Relaxed structures from a DFT study of the reaction O-SbBr2* + H2O → O-SbBr(OH)* + HBr (co-reactant's ligand exchange; following O-H* + SbBr3 → O-SbBr2* + HBr; the grafted Sb is bonded to one O of the surface) on α-cristobalite SiO2(101) with 4.9 single silanols per nm²

They can include metastable forms and reference structures, such as a clean host or a free molecule. Learned potentials proposed many of the starting structures, and made any amorphous part.

A slab (BrH16O65SbSi32), relaxed in r2SCAN+rVV10 with the first 40 atoms held:
115
Lattice="12.8567 0 0 -2.0524 12.6918 0 0 0 25" pbc="T T F"
H 7.08 2.814 6
H 3.353 5.987 6
H -0.375 9.16 6
H 8.755 12.333 6
H 1.73 0.184 6.474
H 10.859 3.357 6.474
H 7.132 6.53 6.474
H 3.405 9.703 6.474
O 5.86 1.102 7.332
O 2.133 4.275 7.332
O 11.262 7.448 7.332
O 7.535 10.621 7.332
Si 6.589 2.542 7.355
Si 2.862 5.715 7.355
Si -0.866 8.888 7.355
Si 8.264 12.061 7.355
Si 2.254 0.294 7.843
O 9.266 0.518 7.774
Si 11.383 3.467 7.843
O 5.539 3.691 7.774
Si 7.656 6.64 7.843
O 1.812 6.864 7.774
Si 3.929 9.813 7.843
O 10.942 10.037 7.774
O 0 2.816 7.898
O 9.129 5.989 7.898
O 5.402 9.162 7.898
O 1.675 12.335 7.898
Si 5.232 0.017 8.345
O 2.383 1.84 8.29
Si 1.505 3.19 8.345
O 11.512 5.013 8.29
Si 10.634 6.363 8.345
O 7.785 8.186 8.29
Si 6.907 9.536 8.345
O 4.058 11.358 8.29
O 7.806 2.577 8.414
O 4.078 5.75 8.414
O 0.351 8.923 8.414
O 9.48 12.096 8.414
Si 9.105 1.72 8.848
Si 10.774 11.237 8.847
O 10.41 2.673 8.864
Si 5.38 4.892 8.85
O 6.68 5.85 8.864
Si 1.649 8.066 8.854
O 2.954 9.019 8.865
O -0.775 12.189 8.869
O 5.252 0.654 9.827
O 1.546 3.801 9.839
O 10.689 7.017 9.816
O 6.908 10.166 9.834
O 8.913 1.144 10.341
O 5.209 4.302 10.343
O 10.523 10.655 10.331
O 1.449 7.5 10.356
O 9.302 5.285 11.192
Si 4.644 0.381 11.295
O 0.161 2.113 11.302
Si 0.931 3.537 11.302
Si 10.043 6.721 11.257
O 5.541 8.498 11.321
Si 6.316 9.918 11.316
O 1.842 11.636 11.26
O 8.993 7.885 11.623
O 3.598 1.558 11.671
O -0.101 4.725 11.654
O 5.314 11.111 11.726
Si 11.092 10.786 11.837
Si 9.455 1.33 11.854
Si 5.743 4.503 11.86
Si 1.972 7.662 11.881
O -0.283 10.154 11.896
O 10.918 0.664 12.018
O 3.443 7.03 12.044
O 7.223 3.892 12.063
O 9.618 2.891 12.248
O 5.838 6.062 12.249
Si 8.766 4.26 12.333
O 2.077 9.215 12.325
Si 1.216 10.581 12.316
O -1.632 12.335 12.286
O 5.829 0.436 12.387
Si 12.451 1.028 12.357
O 2.102 3.559 12.42
O 11.21 6.742 12.378
Si 4.972 7.419 12.392
O 7.527 9.929 12.388
O 8.423 0.59 12.839
Si 3.444 2.728 12.782
O 4.727 3.697 12.824
Si -0.337 5.88 12.765
O 0.944 6.861 12.846
Si 8.805 9.02 12.767
O 10.112 9.976 12.835
Si 5.095 12.284 12.821
O -0.188 1.709 13.829
O 8.959 4.967 13.792
O 1.228 11.305 13.758
O 5.033 8.001 13.9
H 9.856 4.932 14.153
O -0.704 5.199 14.2
O 8.486 8.317 14.195
O 3.306 2.097 14.285
H 8.692 7.379 14.276
H 5.882 8.291 14.25
O 4.863 11.649 14.286
H -0.265 4.37 14.416
H 2.433 1.763 14.526
H 12.665 1.105 14.579
H 4.292 12.185 14.869
H 4.41 0.87 15.164
Sb 1.624 11.232 15.646
O 4.811 0.117 15.651
Br -0.541 12.432 16.27
